DFT results

monoclinic HfO2 [P21/c], H migration by the interstitial mechanism, path: the lowest for long-range travel within one plane, charge +1 / DFT (PBEsol) (remark: a rival form or path lies close; not checked against measurements) / lowest principal value of the elastic dipole difference, saddle point minus orientation-averaged ground state (positive = expansive) -3.8 eV / ΔP_2 (ΔP_1 ≤ ΔP_2 ≤ ΔP_3), principal values of the saddle-point elastic dipole minus the orientation-averaged ground-state dipole, positive = expansive 1.5 eV / ΔP_max, largest principal elastic dipole of the transition state after subtracting the orientation-averaged ground-state dipole (positive for dilatation of the crystal) 6.4 eV
w-AlN, gold hopping between interstitial positions, path: the lowest for long-range travel within one plane, charge +1 / DFT (r2SCAN) (remark: not checked against measurements) / lowest principal value of the elastic dipole difference, saddle point minus orientation-averaged ground state (positive = expansive) -0.3 eV / ΔP_2 (ΔP_1 ≤ ΔP_2 ≤ ΔP_3), principal values of the saddle-point elastic dipole minus the orientation-averaged ground-state dipole, positive = expansive 2.9 eV / ΔP_max, largest principal elastic dipole of the transition state after subtracting the orientation-averaged ground-state dipole (positive for dilatation of the crystal) 5.6 eV
alpha-Ti, titanium-vacancy-assisted migration of titanium-site molybdenum, path: the lowest for long-range travel / DFT (PBEsol) (remark: a rival form or path lies close; this method missed its lab check) / lowest principal value of the elastic dipole difference, saddle point minus orientation-averaged ground state (positive = expansive) -3.0 eV / ΔP_2 (ΔP_1 ≤ ΔP_2 ≤ ΔP_3), principal values of the saddle-point elastic dipole minus the orientation-averaged ground-state dipole, positive = expansive -2.4 eV / ΔP_max, largest principal elastic dipole of the transition state after subtracting the orientation-averaged ground-state dipole (positive for dilatation of the crystal) 2.3 eV
bixbyite In2O3 [Ia-3], iron hopping between interstitial positions, path: the lowest for long-range travel, charge +2 / DFT (PBEsol) (remark: a rival form or path lies close; the supercell may bias an open shell's anisotropy; not checked against measurements) / lowest principal value of the elastic dipole difference, saddle point minus orientation-averaged ground state (positive = expansive) 2.1 eV / ΔP_2 (ΔP_1 ≤ ΔP_2 ≤ ΔP_3), principal values of the saddle-point elastic dipole minus the orientation-averaged ground-state dipole, positive = expansive 4.4 eV / ΔP_max, largest principal elastic dipole of the transition state after subtracting the orientation-averaged ground-state dipole (positive for dilatation of the crystal) 7.1 eV
zinc-blende GaAs, sodium hopping between interstitial positions, path: the lowest for long-range travel, charge +1 / DFT (PBEsol) (remark: the same calculation in r2SCAN missed its lab check) / lowest principal value of the elastic dipole difference, saddle point minus orientation-averaged ground state (positive = expansive) -2.9 eV / ΔP_2 (ΔP_1 ≤ ΔP_2 ≤ ΔP_3), principal values of the saddle-point elastic dipole minus the orientation-averaged ground-state dipole, positive = expansive 4.9 eV / ΔP_max, largest principal elastic dipole of the transition state after subtracting the orientation-averaged ground-state dipole (positive for dilatation of the crystal) 4.9 eV
cubic Mo [Im-3m], molybdenum-vacancy-assisted migration of molybdenum-site germanium, path: the lowest for long-range travel / DFT (r2SCAN) (remark: the same calculation in PBEsol missed its lab check) / lowest principal value of the elastic dipole difference, saddle point minus orientation-averaged ground state (positive = expansive) -4.2 eV / ΔP_2 (ΔP_1 ≤ ΔP_2 ≤ ΔP_3), principal values of the saddle-point elastic dipole minus the orientation-averaged ground-state dipole, positive = expansive 1.2 eV / ΔP_max, largest principal elastic dipole of the transition state after subtracting the orientation-averaged ground-state dipole (positive for dilatation of the crystal) 3.1 eV
fcc Ir [Fm-3m], V migration by the vacancy mechanism, path: the lowest for long-range travel, on Ir's site, paired with a vacancy of Ir / RPBE (remark: a rival form or path lies close; the same calculation in PBEsol missed its lab check) / lowest principal value of the elastic dipole difference, saddle point minus orientation-averaged ground state (positive = expansive) -0.3 eV / ΔP_2 (ΔP_1 ≤ ΔP_2 ≤ ΔP_3), principal values of the saddle-point elastic dipole minus the orientation-averaged ground-state dipole, positive = expansive 5.0 eV / ΔP_max, largest principal elastic dipole of the transition state after subtracting the orientation-averaged ground-state dipole (positive for dilatation of the crystal) 16.1 eV
body-centered cubic Nb, niobium-vacancy-assisted migration of niobium-site aluminum, path: the lowest for long-range travel / DFT (PBEsol) (remark: a rival form or path lies close; an unconfirmed saddle; this method missed its lab check) / lowest principal value of the elastic dipole difference, saddle point minus orientation-averaged ground state (positive = expansive) -1.7 eV / ΔP_2 (ΔP_1 ≤ ΔP_2 ≤ ΔP_3), principal values of the saddle-point elastic dipole minus the orientation-averaged ground-state dipole, positive = expansive 3.4 eV / ΔP_max, largest principal elastic dipole of the transition state after subtracting the orientation-averaged ground-state dipole (positive for dilatation of the crystal) 3.4 eV